Calculated properties

Task: estimate the vdW-DF3-opt2 result for the (100) NbW₂Mo₄ surface (I4mm) (film thickness 7.9 Å).
Answer: E_vac − E_F 4.31 eV

Q: What does DFT-PBEsol give for a slab model of the (110) surface of Mg₂AuAg (thickness ≈ 9 Å, Cu substituted for the outermost Ag)?
A: The E_vac − E_F is 3.97 eV.

Task: estimate the DFT-HSE06 result for the (001) HT-TiPtGe surface (film thickness 15.0 Å).
Answer: E_vac − E_F 4.53 eV

Q: What does DFT-r2SCAN give for the (010) Ba₃Ga₂Ge₂ surface (Immm) (film thickness 7.5 Å)?
A: The E_vac − E_F is 3.25 eV.

Task: estimate the DFT (LDA) result for the (100) ZrSbSe surface (Immm) (film thickness 3.8 Å).
Answer: E_vac − E_F 4.22 eV

Q: What does TM give for a neutral Ca vacancy in a sheet of CaO₄Cl₂ (periodic cell with 28 atoms)?
A: The E_vac − E_F is 4.58 eV.

Task: estimate the r2SCAN-L result for the (0001) surface of Fe7Ni2 (P-3m1) (21.9 Å film).
Answer: E_vac − E_F 3.91 eV

Q: What does GAM give for the (010) Ti₂Se₃ surface (P2₁/m) (film thickness 5.3 Å)?
A: The E_vac − E_F is 4.69 eV.